crystal & case & theory & remark & result \\
\hline
NCCN_ad → 2 CN_ad on Ru(10-15) & - & r2SCAN+rVV10//rev-vdW-DF2 & not checked against measurements & reaction energy (each species adsorbed separately) -2.01 eV \\
hydroxylated (101) surface of α-cristobalite SiO2, 4.9 OH nm⁻², all single silanols & reaction Y-O-H* + Hf(NMe2)4 → Y-O-Hf(NMe2)3* + HNMe2 (next cycle's ligand exchange; following O-H* + YCp3 → O-Y(C5H5)2* + CpH and then O-Y(C5H5)2* + H2O → O-Y(C5H5)(OH)* + CpH and then O-Y(C5H5)(OH)* + H2O → O-Y(OH)2* + CpH; the grafted Y is bonded to three O and one OH of the surface), 1.63 nm² cell & r2SCAN+rVV10 & not checked against measurements; a surface group had already gained or lost an atom, unlike in the equation; other bonds change too; the reference surface relaxed to a lower form; the starting fragment isn't quite the equation's & reaction energy (from the separated reactants to the separated products) -2.99 eV \\